First-principles data

zinc-blende GaSb (F-43m); HSE06 with spin-orbit coupling; excess of the least direct gap over the band gap by HSE06 with spin-orbit coupling 0.00 eV; narrowing of HSE06's band gap by spin-orbit coupling 0.24 eV
orthorhombic SrCa(CO3)2 (Pmc21); HSE06; computed band gap 6.8 eV
orthorhombic AgSbTe (Pnma); r2SCAN+rVV10; energy of formation 0.0 eV/atom
FeB-type LaCu; r2SCAN (remark: metallic, and in good metals electrons carry most of the heat); electronic thermal conductivity by Wiedemann Franz at 300 K 8.50 W/(m K); Debye mean of the sound speeds 1.56 km/s; highest sound speed in any direction 3.50 km/s; lowest sound speed in any direction 0.95 km/s; acoustic impedance of a polycrystal 22.1 MRayl; least lattice thermal conductivity at 300 K by Cahill's model 0.39 W/(m K)